r2SCAN meta-GGA gives a Zn atom (bonded to 4 O; 3.35 Å from the defect) at interstitial H (charge -1; as a hydroxyl; nearest metals Zn at 2.4 Å, Ga at 2.6 Å, In at 2.6 Å, In at 2.7 Å and Ga at 2.9 Å) in a-InGaZnO4 (low density, 5.24 g/cc) (remark: not checked against measurements; a learned potential made the glass; metals trap two of the electrons, and in HSE06 such forms are almost never as stable as charge +1; without the cell's charged background, about 0.2 eV higher per unit of positive charge; with the core hole its sign may differ) an initial-state zinc 1s core-electron binding energy minus its mean value in the film without defects of -0.25 eV and a change in the atom's initial-state Zn 1s binding energy on introducing the defect of 0.04 eV.